Within DFT-HSE06, RbAgMnCl5 (C2/c) is found to have a max. abs. magnetic moment per Mn atom (within atomic spheres) of 4.31 μB, a max. abs. magnetic moment per Ag atom (within atomic spheres) of 0.35 μB and a max. abs. magnetic moment per Cl atom (within atomic spheres) of 0.10 μB.